WAs$_{2}$ (space group C2/m) by r2SCAN meta-GGA -> formation enthalpy -0.07 eV atom⁻¹
NdSbO$_{4}$ (space group C2/c) by r2SCAN meta-GGA -> formation enthalpy -2.51 eV atom⁻¹
Ta8W4AsS23 (space group Cm) by r2SCAN meta-GGA -> formation enthalpy -1.04 eV atom⁻¹
CuFe$_{3}$O$_{6}$ (space group R3) by r²SCAN+U -> formation enthalpy -1.43 eV atom⁻¹
KNaThIn$_{2}$Pb$_{3}$ (space group Pmm2) by r2SCAN meta-GGA -> formation enthalpy -0.28 eV atom⁻¹
Ag13Te (space group P-1) by r²SCAN+rVV10 -> formation enthalpy 0.00 eV atom⁻¹
SrCaPb$_{2}$O$_{6}$ (space group Pmn2$_{1}$) by r2SCAN meta-GGA -> formation enthalpy -1.94 eV atom⁻¹
Cd2Zn5Cl12 (space group P1) by r²SCAN+rVV10 -> formation enthalpy -1.32 eV atom⁻¹
CuW$_{6}$N$_{9}$ (space group P$\bar{6}$2m) by r2SCAN meta-GGA -> formation enthalpy -0.26 eV atom⁻¹
Ti$_{4}$TcO$_{10}$ (space group I4$_{1}$/a) by r2SCAN meta-GGA -> formation enthalpy -2.96 eV atom⁻¹
Ti$_{6}$Nb$_{2}$N$_{8}$Te (space group Cmmm) by r2SCAN meta-GGA -> formation enthalpy -1.57 eV atom⁻¹
α-Sm$_{2}$S$_{3}$ (space group Pnma) by r2SCAN meta-GGA -> formation enthalpy -2.40 eV atom⁻¹; vs observed: Sm2S3 (phase not stated): formation enthalpy = -1058 kJ/mol (298.15 K)